Computed values

Within HSE06, neutral Ni<sub>Si</sub> in orthorhombic TiNiSi (24-atom cell, from the pure elements) (remark: doubtful: it includes the strain energy of another functional's geometry) is found to have an E<sub>f</sub> of 2.79 eV.
Within r²SCAN, neutral H<sub>i</sub> in Ca<sub>6</sub>MoO<sub>8</sub> (Fm-3m, #225) (30-atom cell, from the pure elements) is found to have an E<sub>f</sub> of 0.56 eV.